{"formula": "ordered Ag2In0.5Ga2.5", "sg": "Cm, No. 8", "case": "on the lattice of Pd4InGa5", "xc": "PBEsol", "density of states within about 0.2 eV of the Fermi energy [states/eV per atom]": 0.310}
{"formula": "Pd3Ge", "sg": "P63/mmc", "xc": "r²SCAN+rVV10", "density of states within about 0.2 eV of the Fermi energy [states/eV per atom]": 0.316}
{"formula": "Nb2Co7", "sg": "C2/m", "case": "at 10 GPa", "xc": "PBEsol", "density of states within about 0.2 eV of the Fermi energy [states/eV per atom]": 1.502, "spin polarization ratio near the Fermi energy [%]": -36.44, "max. atomic spin moment m_s [μB]": 0.764}
{"formula": "Mn3GeTe4", "sg": "I-42m", "case": "on the lattice of Cu3GeTe4", "xc": "r²SCAN+rVV10", "density of states within about 0.2 eV of the Fermi energy [states/eV per atom]": 0.522, "spin polarization ratio near the Fermi energy [%]": -78.90, "max. atomic spin moment m_s [μB]": 4.135}
{"formula": "Sc4SnAsTe2", "sg": "P2/m, No. 10", "xc": "HSE06", "density of states within about 0.2 eV of the Fermi energy [states/eV per atom]": 0.297, "Voigt–Reuss–Hill shear modulus [GPa]": 44.64, "polycrystalline Young's modulus (Hill) [GPa]": 110.9, "polycrystalline Poisson's ratio ν (Hill average)": 0.242, "longitudinal sound speed in the polycrystalline material [km s⁻¹]": 4.923, "transverse acoustic velocity v_T in polycrystalline form [km s⁻¹]": 2.873}
{"formula": "CoNiAs", "sg": "P4/nmm", "xc": "PBEsol", "density of states within about 0.2 eV of the Fermi energy [states/eV per atom]": 0.338}
{"formula": "Zr2WRu3Si3", "sg": "Amm2, No. 38", "xc": "PBEsol", "density of states within about 0.2 eV of the Fermi energy [states/eV per atom]": 0.567}
{"formula": "MoCr3Al2C2", "sg": "P3m1, No. 156", "xc": "HSEsol", "density of states within about 0.2 eV of the Fermi energy [states/eV per atom]": 0.332}
{"formula": "CoPtNi3Al3", "sg": "P4mm, No. 99", "xc": "PBEsol", "density of states within about 0.2 eV of the Fermi energy [states/eV per atom]": 0.639, "Voigt–Reuss–Hill shear modulus [GPa]": 71.13, "polycrystalline Young's modulus (Hill) [GPa]": 190.6, "stiffness matrix element C11 [GPa]": 243.8, "stiffness matrix element C12 [GPa]": 163.2, "stiffness matrix element C13 [GPa]": 186.3}
{"formula": "Ta2Ir5Co", "sg": "Amm2, No. 38", "case": "-0.5% biaxial strain in the (001) plane", "xc": "r²SCAN-L", "density of states within about 0.2 eV of the Fermi energy [states/eV per atom]": 0.481}
{"formula": "Pb3MgO", "sg": "Pm-3m", "xc": "LDA", "remark": "doubtful", "density of states within about 0.2 eV of the Fermi energy [states/eV per atom]": 0.391}
{"formula": "wurtzite manganese monotelluride", "xc": "LDA", "remark": "not the ground state", "density of states within about 0.2 eV of the Fermi energy [states/eV per atom]": 0.756, "average Fermi velocity [10⁵ m/s]": 1.405, "spin polarization ratio near the Fermi energy [%]": -70.08, "max. atomic spin moment m_s [μB]": 4.175, "measured": "MnTe (NiAs type, P63/mmc): ordered moment = 5 μB (for Mn)"}
{"formula": "Ta2Re7", "sg": "P-3m1, No. 164", "xc": "TM", "density of states within about 0.2 eV of the Fermi energy [states/eV per atom]": 0.751}
{"formula": "VFe3", "sg": "I4/mmm, No. 139", "xc": "r²SCAN+rVV10", "remark": "doubtful", "density of states within about 0.2 eV of the Fermi energy [states/eV per atom]": 0.436, "average Fermi velocity [10⁵ m/s]": 4.470, "spin polarization ratio near the Fermi energy [%]": -38.12, "max. atomic spin moment m_s [μB]": 2.688}
{"formula": "Ta2Se3", "sg": "P21/m, No. 11", "xc": "LAK", "density of states within about 0.2 eV of the Fermi energy [states/eV per atom]": 0.380}
{"formula": "Sc4Bi3S", "sg": "Cmmm, No. 65", "xc": "LDA", "density of states within about 0.2 eV of the Fermi energy [states/eV per atom]": 0.443}